- bare Cu(111), reaction AlCl3 → AlCl2* + Cl* at a full inhibitor layer of aniline (bound by aniline → C6H6N* + ½ H2; 5.4 per nm²), less one molecule per cell,, 1.48 nm² cell: rev-vdW-DF2//r2SCAN+rVV10 (remark: not checked against measurements; from a constrained structure, not a true saddle; the top may be a constrained point on the way into the layer) transition-state energy (relative to the separated reactants) -0.04 eV, shift of the transition-state energy by the inhibitor (inhibited less uninhibited surface, each at its best site) 0.99 eV
- bare W(110), reaction MoO2Br2 → MoO2Br* + Br* at a full inhibitor layer of (dimethylamino)trimethylsilane (bound by SiMe3(NMe2) → SiC5H14N* + ½ H2; 2.0 per nm²), less one molecule per cell,, 1.48 nm² cell: r2SCAN+rVV10 reacting Mo-Br distance at the transition state 3.86 Å, reacting Mo-W distance at the transition state 3.07 Å, reacting Br-W distance at the transition state 2.59 Å
- (0001) surface of wurtzite CoO bearing 5.7 bridging OH groups per square nanometre, representing cobalt native oxide, bis(ethylbenzene)molybdenum adsorbed, 1.40 nm² periodic slab model: HSE06-D3(BJ)//r2SCAN+rVV10 (remark: not checked against measurements) molecular adsorption energy (negative if bound) -1.09 eV
- bare TiN(100) surface, dicarbonyl(methylcyclopentadienyl)(nitrosyl)molybdenum adsorbed on a full inhibitor layer of aniline (bound by aniline → C6H6N* + ½ H2; 4.5 per nm²), less one molecule per cell,, 1.78 nm² supercell, gas pressure 10 Pa: transition-state theory on r2SCAN+rVV10 (remark: not checked against measurements; its electronic state is in doubt; with estimated vibrations) log10 of the equilibrium fractional coverage by the intact molecule, ignoring reactions (250 °C) -7.7
- bare cubic TaN(100), distorted, reaction Hf(OiPr)4 → C12H27HfO4* + H* (by C-H scission, with the H going to the surface's N; Hf(OiPr)4 = tetraisopropoxohafnium), 1.54 nm² periodic slab model: rev-vdW-DF2//r2SCAN+rVV10 (remark: not checked against measurements; a structure isn't fully relaxed; its electronic state is in doubt; the ideal slab's distortion is peculiar to this cell) reaction energy (from the separated reactants to the adsorbed products) -3.23 eV
- amorphous HfO2 with 6.7 OH per nm², (cyclopentadienyl)trimethoxohafnium adsorbed on a full inhibitor layer of (dimethylamino)trimethylsilane (bound by SiMe3(NMe2) + H* → SiC3H9* + C2H7N; 2.5 per nm²), less one molecule per cell,, 1.19 nm² cell, gas at 10 Pa: transition-state theory on optB88-vdW//r2SCAN+rVV10 (remark: not checked against measurements; one patch of a glass that a learned potential made; with estimated vibrations) log10 of the equilibrium fractional coverage by the intact molecule, ignoring reactions (250 °C) -3.7
- amorphous SiO2 film surface with an areal OH density of 4.1/nm², reaction O-H* + GaCl3 → O-GaCl2* + HCl at a full inhibitor layer of (dimethylamino)trimethylsilane (bound by SiMe3(NMe2) + H* → SiC3H9* + C2H7N; 2.8 per nm²), 1.45 nm² periodic slab model: r2SCAN+rVV10 (remark: not checked against measurements; includes a rearrangement of the surface; one patch of a glass that a learned potential made; the slab has a lower form) transition-state energy (relative to the separated reactants) 0.11 eV, activation barrier (from the adsorbed state) 0.80 eV, shift of the transition-state energy by the inhibitor (inhibited less uninhibited surface, each at its best site) 0.69 eV, reaction energy (from the separated reactants to the adsorbed products) -0.02 eV, reaction energy (from the separated reactants to the separated products) -0.14 eV
- Ru (0001), bare, reaction NiCp2 → C10H9Ni* + H* (by C-H scission; NiCp2 = bis(cyclopentadienyl)nickel) at a full inhibitor layer of (dimethylamino)trimethylsilane (bound by SiMe3(NMe2) → SiC5H14N* + ½ H2; 1.9 per nm²), less one molecule per cell,, 1.57 nm² periodic slab model: r2SCAN+rVV10 reacting C-H distance at the transition state 1.57 Å, reacting H-Ru distance at the transition state 1.65 Å, reacting C-Ru distance at the transition state 2.09 Å
- disordered RuO2 on Ru(0001) with an OH density of 3.8 nm⁻² (ruthenium native-oxide model), pentakis(dimethylamido)tantalum adsorbed, 1.57 nm² periodic slab model: transition-state theory on optB88-vdW//r2SCAN+rVV10 (remark: not checked against measurements; its electronic state is in doubt; one patch of a glass that a learned potential made) Arrhenius activation energy of molecular desorption (250 °C) 2.33 eV, log10 of the rate constant of molecular desorption in s⁻¹ (150 °C) -6.4, log10 of the rate constant of molecular desorption in s⁻¹ (250 °C) -1.1, log10 of the rate constant of molecular desorption in s⁻¹ (350 °C) 2.5, log10 of the rate constant of molecular desorption in s⁻¹ (450 °C) 5.1
- hydroxylated hexagonal La2O3(0001) (10.0 OH/nm²), tricarbonyl(trimethylenemethane)ruthenium adsorbed on a full inhibitor layer of butanethiol (bound by BuSH + OH* → C4H9S* + H2O; 5.8 per nm²), less one molecule per cell,, 1.20 nm² periodic slab model: transition-state theory on HSE06-D3(BJ)//r2SCAN+rVV10 (remark: not checked against measurements; the slab has a lower form; the surface has many forms, and lower ones may exist; with estimated vibrations) Arrhenius activation energy of molecular desorption (250 °C) 0.52 eV, log10 of the rate constant of molecular desorption in s⁻¹ (150 °C) 11.4, log10 of the rate constant of molecular desorption in s⁻¹ (250 °C) 12.6
- Pt (111), bare, reaction [C4H10O3P]* + Ru(tmm)(CO)3 → [C4H10O3P]Ru(tmm)(CO)2* + CO (Ru(tmm)(CO)3 = tricarbonyl(trimethylenemethane)ruthenium) at a full inhibitor layer of butylphosphonic acid (bound by BuPO3H2 → PC4H10O3* + ½ H2; 4.8 per nm²), 1.67 nm² supercell, gas pressure 10 Pa: transition-state theory on rev-vdW-DF2//r2SCAN+rVV10 (remark: not checked against measurements; an unconfirmed saddle; with estimated vibrations) log10 of the net rate per site in s⁻¹, ignoring competing reactions (150 °C) -18.8, log10 of the net rate per site in s⁻¹, ignoring competing reactions (250 °C) -15.6, log10 of the net rate per site in s⁻¹, ignoring competing reactions (350 °C) -13.3
- Mo (110), bare, reaction [C6H5N]H* + InCp → [C6H5N]In* + CpH (InCp = (cyclopentadienyl)indium) at a full inhibitor layer of aniline (bound by aniline → C6H6N* + ½ H2; 2.6 per nm²), 1.54 nm² supercell, gas pressure 10 Pa: transition-state theory on r2SCAN+rVV10 (remark: not checked against measurements; with estimated vibrations) Arrhenius activation energy of desorption of the gaseous product (250 °C) 0.62 eV, log10 of the prefactor of desorption of the gaseous product in s⁻¹ (250 °C) 17.1, log10 of the rate constant of desorption of the gaseous product in s⁻¹ (250 °C) 11.2
- hydroxylated wurtzite ZnO(0001), with 5.6 bridging OH per nm², reaction HfCl4 → HfCl3* + Cl* at a full inhibitor layer of aniline (bound by aniline + OH* → C6H6N* + H2O; 4.9 per nm²), less one molecule per cell,, 1.44 nm² cell: optB88-vdW//r2SCAN+rVV10 (remark: not checked against measurements; a product has no bond to the surface, and might desorb; a surface atom is drawn up, over an unknown barrier; other bonds change too; the polar slab has an unscreened field) reaction energy (from the separated reactants to the adsorbed products) -1.59 eV
- CoSi2(111) terminating in a Si-Co-Si sandwich layer, without adsorbates, reaction Hf(NMe2)4 → C8H23HfN4* + H* (by C-H scission; Hf(NMe2)4 = tetrakis(dimethylamido)hafnium) at a full inhibitor layer of butanethiol (bound by BuSH → C4H9S* + H*; 3.6 per nm²), less one molecule per cell,, 1.10 nm² periodic slab model: optB88-vdW//r2SCAN+rVV10 (remark: not checked against measurements) transition-state energy (relative to the separated reactants) 0.20 eV, activation barrier (from the adsorbed state) 1.59 eV, shift of the transition-state energy by the inhibitor (inhibited less uninhibited surface, each at its best site) 1.99 eV
- Cl-terminated Si(100)-(2×1), one Cl per surface dimer atom, reaction MoCl5 → MoCl4* + Cl* (opening one of the surface's Si-Si bonds), 1.18 nm² periodic slab model: rev-vdW-DF2//r2SCAN+rVV10 (remark: not checked against measurements; the path runs on past a lower product) reaction energy (from the separated reactants to the adsorbed products) 0.86 eV
- amorphous Ta2O5 at an OH density of 4.7 per nm² with adsorbed Ru(chd)(CO)2*, formed by loss of CO from Ru(chd)(CO)3, reaction Ru(chd)(CO)2* + H2 → Ru(chd)(CO)2(H2) (which leaves the surface), 1.27 nm² periodic slab model: HSE06-D3(BJ)//r2SCAN+rVV10 (remark: not checked against measurements; one patch of a glass that a learned potential made; the precursor's own reaction is doubtful; the slab has a lower form) reaction energy (from the separated reactants to the adsorbed products) -0.30 eV, reaction energy (from the separated reactants to the separated products) 0.87 eV, desorption energy of the gaseous product 1.17 eV
- H-covered Si0.5Ge0.5(100)-(2×1) in which both atoms of every dimer carry one H each, SiH3Cl adsorbed, 1.22 nm² periodic slab model: transition-state theory on ωB97M-V//r2SCAN+rVV10 (remark: not checked against measurements; one random arrangement of the alloy) log10 of the rate constant of molecular desorption in s⁻¹ (150 °C) 12.3, log10 of the rate constant of molecular desorption in s⁻¹ (250 °C) 12.9
- Cu2O(100) with 5.6 bridging OH per nm² (a model of copper's native oxide), carrying the product of O-H* + WCl5 → O-WCl4* + HCl, H2 adsorbed, 1.43 nm² cell: r2SCAN+rVV10 (remark: not checked against measurements) molecular adsorption energy (negative if bound) -0.08 eV
- amorphous MoO3 with 4.1 OH per nm² (a model of molybdenum's native oxide), carrying the product of O-H* + MoO2(acac)2 → O-MoO2(acac)* + Hacac, reaction MoO2(acac)* + H2 → MoHO2* + Hacac, 1.46 nm² periodic slab model: r2SCAN+rVV10 (remark: not checked against measurements; one patch of a glass that a learned potential made; the precursor's own reaction is doubtful) reaction energy (from the separated reactants to the separated products) 2.13 eV
- amorphous WO3 with 4.1 OH/nm² (model of the native oxide on W), reaction C4H10O3P* + H2 → BuPO3H2 + H* at a full inhibitor layer of butylphosphonic acid (bound by BuPO3H2 + OH* → PC4H10O3* + H2O; 1.4 per nm²), 1.46 nm² periodic slab model: HSE06-D3(BJ)//r2SCAN+rVV10 (remark: r2SCAN+rVV10 missed its lab check on layers' densities and losses; a lower path may exist; one patch of a glass that a learned potential made) activation barrier (from the adsorbed state) 2.19 eV, transition-state energy (relative to the separated reactants) 2.10 eV
- Rh (111), bare, reaction Ru(EtCp)2 → C14H17Ru* + H* (by C-H scission; Ru(EtCp)2 = bis(ethylcyclopentadienyl)ruthenium) at a full inhibitor layer of (dimethylamino)trimethylsilane (bound by SiMe3(NMe2) → SiC5H14N* + ½ H2; 2.0 per nm²), 0.99 nm² periodic slab model: rev-vdW-DF2//r2SCAN+rVV10 (remark: not checked against measurements; its electronic state is in doubt; r2SCAN+rVV10's magnetism here may be an artefact) transition-state energy (relative to the separated reactants) 0.10 eV, shift of the transition-state energy by the inhibitor (inhibited less uninhibited surface, each at its best site) 1.53 eV, reaction energy (from the separated reactants to the adsorbed products) -0.56 eV
- amorphous Al2O3 with 7.2 OH per nm², reaction O-H* + ZnEt2 → O-ZnEt* + C2H6 (ZnEt2 = diethylzinc) at a full inhibitor layer of aniline (bound by aniline + OH* → C6H6N* + H2O; 4.5 per nm²), less one molecule per cell,, 1.11 nm² cell: HSE06-D3(BJ)//r2SCAN+rVV10 (remark: not checked against measurements; crowded by its periodic images; one patch of a glass that a learned potential made; the slab has a lower form) activation barrier (from the adsorbed state) 0.90 eV
- amorphous TiO2 with 4.1 OH per nm², carrying the product of O-H* + Ru(cymene)(chd) → O-Ru(cymene)(chd·H)*, H2 adsorbed, 1.46 nm² cell: transition-state theory on rev-vdW-DF2//r2SCAN+rVV10 (remark: not checked against measurements; one patch of a glass that a learned potential made) log10 of the rate constant of molecular desorption in s⁻¹ (350 °C) 13.1, log10 of the rate constant of molecular desorption in s⁻¹ (450 °C) 13.0
- amorphous InGaZnO4 film surface with an areal OH density of 6.9/nm², reaction O-H* + MoF6 → O-MoF5* + HF (with that O pulled off the surface in the product's settled form), 1.16 nm² supercell, gas pressure 10 Pa: transition-state theory on HSE06-D3(BJ)//r2SCAN+rVV10 (remark: r2SCAN+rVV10 missed its lab check on sticking probabilities; a lower, reacted state exists; includes a rearrangement of the surface; one patch of a glass that a learned potential made; other bonds change too; the slab has a lower form; with estimated vibrations) log10 of the net rate per site in s⁻¹, ignoring competing reactions (150 °C) 2.7, log10 of the net rate per site in s⁻¹, ignoring competing reactions (250 °C) 4.1, log10 of the net rate per site in s⁻¹, ignoring competing reactions (350 °C) 4.2, log10 of the net rate per site in s⁻¹, ignoring competing reactions (450 °C) 4.1